DFT results

r²SCAN+rVV10 predicts that a free-standing HfO$_2$ slab (parent phase: polar orthorhombic Pca21, orientation: (001), cation layers: 2) (c as polar axis, positive polar surface functionalized with OH⁻ and negative one with H⁺, areal density 1 per 26 Å² each) (remark: not checked against measurements; it may have no barrier to the lower form; only metastable) has a surface formation energy (mean of both faces, relative to the crystal and free H2O at 0 K) of 1.43 J/m², a total energy referenced to the bulk monoclinic (P21/c) crystal and isolated H$_2$O molecules at T = 0 K of 1215.0 meV per cation and an energy relative to the most stable structure found for this film of 16 meV per cation.
LDA on r²SCAN+rVV10 geometries predicts that a free-standing Hf$_{0.5}$Zr$_{0.5}$O$_2$ slab (parent phase: polar orthorhombic Pca21, orientation: (100), cation layers: 3) (P$_s$ along c, interleaved Hf and Zr atomic layers, nothing adsorbed) (remark: not checked against measurements; it may have no barrier to the lower form; only metastable) has a surface formation energy (mean of both faces) of 2.14 J/m², an E − E(bulk monoclinic P21/c) of 1179.2 meV per cation and an electron potential energy in vacuum outside the positive polar surface minus that outside the negative one of -0.10 eV.
r²SCAN+rVV10 predicts that a freestanding rutile-type GeO$_2$ (P42/mnm) nanosheet with (110) faces and a thickness of 4 cation layers (2×1 lateral supercell (A = 36 Å²), top and bottom surfaces each carrying 2 HF) (remark: not checked against measurements) has a surface formation energy (mean of both faces, relative to the crystal and free HF at 0 K) of -0.17 J/m², an energy relative to bulk rutile (P42/mnm) and isolated HF at 0 K of -48.8 meV per cation and a total-energy change on adsorption per HF added to the pristine slab (negative if stabilizing) of -1.785 eV.
LDA on rescaled PBEsol geometries predicts that Co(20$\bar{2}$3) surface (P6$_3$/mmc) (unreconstructed stepped surface, (10$\bar{1}$1) terraces with closely spaced top two planes, PBEsol minimum-energy edge termination with 7-fold coordinated Co as its least coordinated atom) (remark: not checked against measurements) has a surface formation energy of 3.24 J/m². In the lab, Co (phase not stated) shows a mean surface energy of 2.282 J/m² (high temperature, printed temperature unit doubtful).